{"formula": "RbCu2TaTe4", "sg": "Ama2", "case": "ion: Cu, by: vacancy, directions: 1", "xc": "a search for hops corrected in HSE06 (with a learned potential, which alone relaxed some or all structures)", "Cu vacancy migration barrier along the lowest-energy path (HSE06) [eV]": 0.77}